We ran HSE06 on the (001) orthorhombic K2HgCl4·H2O surface (Pbam, #55) (outermost layer K2Cl2, subsurface HgO, from the bulk band edges) and found that its ionization potential is 6.68 eV. We ran r2SCAN+rVV10 on the (10-11) rhombohedral tetrapotassium cadmium hexachloride surface (R-3c, #167) (outermost layer Cl, subsurface a half layer of K and K, from the bulk band edges) and found that its E_vac − E_CBM is 1.51 eV. We ran r2SCAN+rVV10 on the (001) monoclinic ordered ZnSnSb0.5As1.5 surface (C2, #5) (outermost layer a half layer of Sb, subsurface Zn) and found that its outward displacement of the outermost Sb atoms relative to the slab centre is -0.06 Å. We ran r2SCAN+rVV10 on a neutral missing sulfur atom in rhombohedral ordered Mg0.2Cd0.8S (R3m, #160) (Wyckoff position 3a at (0, 0, 0.15), S-rich limit) and found that its formation energy before relaxation is 3.73 eV and its change in net magnetisation is 0.0 Bohr magnetons. We ran r2SCAN with HSE06 band edges on a missing zinc atom in orthorhombic MgZn2O3 (Imm2, #44) and found that its zero-phonon energy for electron capture at a centre of charge -1 is 1.00 eV, its relaxation energy for electron capture in charge state -1 is 0.71 eV, its avg. phonon energy (e⁻ capture at q = -1) is 57 meV, its lower-bound estimate of the Huang–Rhys parameter S for electron trapping in charge state -1 is 12.4 and its classical barrier height Eb for radiationless electron capture at defect charge -1 is 0.03 eV. When carbon incorporated on the oxygen sublattice in triclinic Te2O3F2 (P-1, #2) (Wyckoff site 2i, x = 0.01, y = 0.87, z = 0.7) is calculated with DD-RSH-CAM (remark: further charges may be stable), the transition level ε(4+/3+) measured from the VBM is 2.28 eV, the transition level ε(4+/3+) measured down from the CBM is 3.56 eV, the transition level ε(3+/2+) measured from the VBM is 2.36 eV, the transition level ε(3+/2+) measured down from the CBM is 3.48 eV, the transition level ε(2+/+) measured from the VBM is 3.40 eV and the transition level ε(2+/+) measured down from the CBM is 2.43 eV. We ran r²SCAN on W migration by the interstitial mechanism in GaSb (zinc-blende, charge 0) (remark: At the highest saddle the closed shell isn't the lowest electronic state; If the spin changes on the way, to 2 unpaired electrons, the barrier in r2SCAN in the smaller cell could be as low as 1.24 eV; In r2SCAN, in the smaller cell, this record's own spin lies at only 1.50 eV at the highest saddle of the path with 2 unpaired electrons; If the spin changes on the way, to 4 unpaired electrons, the barrier in HSE06 could be as low as 1.10 eV) and found that its ΔEm for three-dimensional migration is 1.81 eV. When the (001) orthorhombic Mo9Se11 surface (outermost layer 3 Se, subsurface 3 Mo) is calculated with r²SCAN, the surface energy γ is 0.37 J m-2. When the (10-1) monoclinic KMnF4·H2O surface (C2/c, #15) (outermost layer H, subsurface HO, from the bulk band edges) is calculated with HSE06, the E_vac − E_CBM is 3.80 eV. We ran r2SCAN with HSE06 band edges on potassium incorporated on the zinc sublattice in rhombohedral IGZO (R3m, #160) (remark: further charges may be stable) and found that its zero-phonon energy for electron capture at a centre of charge 0 is 1.99 eV, its relaxation energy for electron capture in charge state 0 is 0.86 eV, its avg. phonon energy (e⁻ capture at q = 0) is 49 meV, its lower-bound estimate of the Huang–Rhys parameter S for electron trapping in charge state 0 is 17.5, its classical barrier height Eb for radiationless electron capture at defect charge 0 is 0.36 eV and its Eem (radiative e⁻ capture, initial charge 0) is 1.12 eV. When the (001) L10 NiPt surface (P4/mmm, #123) (outermost layer Ni, subsurface Pt) is calculated with r²SCAN, the work function φ is 4.75 eV. We ran HSE06 on Nb on Zr's site in perovskite CaZrS3 (Pnma) and found that its transition level ε(+/0) measured from the VBM is 1.28 eV, its transition level ε(+/0) measured down from the CBM is 0.75 eV, its transition level ε(0/−) measured from the VBM is 1.71 eV and its transition level ε(0/−) measured down from the CBM is 0.32 eV. When the (010) orthorhombic potassium cadmium trifluoride surface (outermost layer F, subsurface Cd, from the bulk band edges) is calculated with r²SCAN, the E_vac − E_CBM is 2.83 eV. When a missing tellurium atom in trigonal MgGeTeO6 (P-31c, #163) is calculated with r2SCAN with HSE06 band edges (remark: further charges may be stable), the transition level ε(0/−) measured from the VBM is 2.73 eV, the transition level ε(0/−) measured down from the CBM is 2.00 eV, the transition level ε(−/2−) measured from the VBM is 3.35 eV, the transition level ε(−/2−) measured down from the CBM is 1.37 eV, the transition level ε(2−/3−) measured from the VBM is 4.08 eV and the transition level ε(2−/3−) measured down from the CBM is 0.65 eV. When Al on Sn's site in Ca2TiSnSi2O10 (P-1) is calculated with r2SCAN with HSE06 band edges, the zero-phonon energy for electron capture at a centre of charge 0 is 3.65 eV, the relaxation energy for electron capture in charge state 0 is 1.53 eV, the avg. phonon energy (e⁻ capture at q = 0) is 71 meV, the lower-bound estimate of the Huang–Rhys parameter S for electron trapping in charge state 0 is 21.5, the classical barrier height Eb for radiationless electron capture at defect charge 0 is 0.73 eV and the Eem (radiative e⁻ capture, initial charge 0) is 2.11 eV. We ran HSE06 on the (0001) surface plane of trigonal potassium hexafluoroiridate(IV) (P-3m1, #164) (outermost layer K, subsurface 3 F, from the bulk band edges) and found that its E_vac − E_CBM is 4.54 eV. We ran r²SCAN on a disordered solid solution of Ti3Al0.5Ga0.5 (P6_3/mmc, #194) and found that its volume per atom is 16.4 Å3/atom. We ran r2SCAN with HSE06 band edges on an arsenic-on-tin antisite defect in chalcopyrite BeSnAs2 (I-42d, #122) (growth conditions most conducive to defect formation) and found that its charge-state +1 formation energy (EF at the VB maximum) is 0.39 eV and its charge-state 0 formation energy (EF at the VB maximum) is 0.93 eV. We ran r²SCAN on the (001) tetragonal Y5Ga3 surface (P4/ncc, #130) (outermost layer Ga, subsurface 4 Y) and found that its tensile surface stress τ averaged over in-plane directions is -0.1 N/m. We ran r²SCAN on the (010) surface of BaNbF7 (P21/m) (ending in F over F and BaNbF3) and found that its energy of occupied surface states above the valence band maximum is 0.26 eV and its tensile surface stress τ averaged over in-plane directions is 0.8 N/m. We ran HSE06 on F on O's site next to a vacancy of O in rutile GeO2 (P42/mnm) (remark: at or just beyond a band edge in HSE06) and found that its transition level ε(0/−) measured from the VBM is 3.95 eV and its transition level ε(0/−) measured down from the CBM is -0.21 eV. When F on Te's site in BaLaAuTeSe2 (Cmcm) (in the growth that favours it most) is calculated with r2SCAN+rVV10 with HSE06 band edges, the formation energy for EF in the middle of the band gap is 1.72 eV. We ran r²SCAN on the (10-1) monoclinic calcium aluminum silicon nitride surface (P2_1, #4) (outermost layer N, subsurface Si) and found that its calculated band gap at the surface is 3.20 eV. When a missing hafnium atom complexed with silicon incorporated on the hafnium sublattice in monoclinic hafnium(IV) oxide (P2_1/c, #14) is calculated with HSE06 (remark: Si_Hf–v_Hf can rearrange into a lower defect), the defect magnetic moment μ in the q = -3 state is 1 Bohr magnetons. When Au and Sn on each other's sites in AuSn (Cmcm) (charge: 0) is calculated with r²SCAN, the swap energy ΔE_swap for two nearby atoms is 0.70 eV. When a missing oxygen atom in triclinic MgGe2O5 (P-1, #2) (2i site at (0.12, 0.95, 0.25), under the growth conditions most favorable for the defect) is calculated with r2SCAN with HSE06 band edges (remark: further charges may be stable), the charge-state +2 formation energy (EF at the VB maximum) is -3.76 eV, the charge-state +1 formation energy (EF at the VB maximum) is -0.73 eV, the charge-state 0 formation energy (EF at the VB maximum) is 2.12 eV, the charge-state -1 formation energy (EF at the VB maximum) is 6.68 eV and the charge-state -2 formation energy (EF at the VB maximum) is 11.43 eV. When nitrogen incorporated on the phosphorus sublattice in rhombohedral boron subphosphide (R-3m, #166) (growth conditions most conducive to defect formation) is calculated with r2SCAN with HSE06 band edges, the charge-state 0 formation energy (EF at the VB maximum) is 1.93 eV, the charge-state -1 formation energy (EF at the VB maximum) is 4.08 eV and the charge-state -2 formation energy (EF at the VB maximum) is 7.23 eV. We ran HSE06 on Se vacancy in 2H-WSe2 (P63/mmc) and found that its E_ZPL (hole capture, initial charge -1) is 1.20 eV, its lattice reorganization energy λ (h⁺ capture, initial q = -1) is 0.13 eV, its average vibrational quantum for hole capture by a center of charge -1 is 17 meV, its lower-bound Huang-Rhys factor for capture of a hole by the defect with charge -1 is 7.2, its classical NMP hole-capture barrier (initial charge state -1) is 2.31 eV and its PL band maximum ħω_max for radiative capture of a VBM hole in charge state -1 is 1.08 eV. When a hydrogen interstitial in tetragonal scheelite bismuth vanadium tetraoxide (I4_1/a, #88) is calculated with r2SCAN with HSE06 band edges, the unpaired electron count at charge +1 is 0.00 and the unpaired electron count at charge 0 is 1. We ran r2SCAN with HSE06 band edges on a missing oxygen atom in tetragonal Ag3BiO3 (I4_1, #80) (8b site (0.04, 0.91, 0.66)) (remark: further charges may be stable) and found that its transition level ε(2+/+) measured from the VBM is 1.02 eV, its transition level ε(2+/+) measured down from the CBM is 1.60 eV, its transition level ε(+/0) measured from the VBM is 1.07 eV, its transition level ε(+/0) measured down from the CBM is 1.55 eV, its transition level ε(0/2−) measured from the VBM is 2.10 eV and its transition level ε(0/2−) measured down from the CBM is 0.52 eV. We ran r2SCAN with HSE06 band edges on an aluminum-on-copper antisite defect in orthorhombic CuAlSeS (I2_12_12_1, #24) (growth conditions most conducive to defect formation) (remark: further charges may be stable) and found that its formation energy for EF in the middle of the band gap is 1.75 eV. When the (100) surface of HfP2O7 (Pa-3) (ending in O over P) is calculated with r²SCAN, the outward displacement of the outermost O atoms relative to the slab centre is -0.24 Å.